First-principles data

crystal & space group & system & theory & remark & result \\
\hline
4H-SiC & P63mc & Cl on C's site next to interstitial H, 4H polytype, charge -1, spin 1/2, on the hexagonal site of C, about C1 symmetry, nucleus: C with 4 Si at 1.87 to 1.89 Å, 4.39 Å from the atom with the most spin & PBEsol on HSE06 geometries & - & isotropic ¹³C hyperfine coupling a 24.8 MHz; axial ¹³C hyperfine coupling b (A∥ = a + 2b) 1.23 MHz; net spin on the atom (in its Voronoi cell) 0.015 electrons \\
cubic diamond (carbon) & - & native C interstitial (C(i)), charge -1, spin 1/2, about C2v symmetry, nucleus: C with 4 C at 1.50 to 1.55 Å, 3.53 Å from the atom with the most spin, mean of 4 alike & HSE & - & isotropic ¹³C hyperfine coupling a 12.0 MHz; axial ¹³C hyperfine coupling b (A∥ = a + 2b) 1.23 MHz; net spin on the atom (in its Voronoi cell) 0.009 electrons; net s spin on the atom (in its PAW sphere) 0.002 electrons; net p spin on the atom (in its PAW sphere) 0.004 electrons \\
elemental silicon & - & interstitial C atom adjacent to Au on a lattice site (C(i)–Au(Si)), charge -2, spin 1/2, about Cs symmetry, nucleus: C with 3 Si at 1.81 to 1.86 Å, part of the defect and with the most spin & DD-PBE0 on HSE06 geometries & another electronic state than HSE06's & isotropic ¹³C hyperfine coupling a 11.8 MHz; axial ¹³C hyperfine coupling b (A∥ = a + 2b) 12.3 MHz; net spin on the atom (in its Voronoi cell) 0.138 electrons \\
quartz (silicon(IV) oxide) & P3_221 & substitutional C on the Si site adjacent to substitutional C on the O site (CSi–CO), charge +1, spin 1/2, about C1 symmetry, nucleus: C with 1 O at 1.33 Å, 1 C at 1.45 Å and 1 Si at 1.93 Å, part of the defect and with the most spin & HSE & - & isotropic ¹³C hyperfine coupling a 82.4 MHz; axial ¹³C hyperfine coupling b (A∥ = a + 2b) 59.1 MHz; net spin on the atom (in its Voronoi cell) 0.583 electrons; net s spin on the atom (in its PAW sphere) 0.022 electrons; net p spin on the atom (in its PAW sphere) 0.307 electrons \\